| Compound | System | Theory | Remark | net reaction energy per atom removed [eV] |
|---|---|---|---|---|
| ScF<sub>3</sub>(100) surface at a six-coordinate site | reaction Sc* + 3 F* + 3 SiI4(g) → Sc vacancy + ScI3(g) + 3 SiFI3(g) at a top Sc atom (originally bonded to 6 F), 1.62 nm² slab cell | rev-vdW-DF2//r2SCAN+rVV10 | r2SCAN+rVV10 missed its lab check on which materials etch; includes a rearrangement of the surface; the vacancy's form may be peculiar to r2SCAN+rVV10 | 3.67 |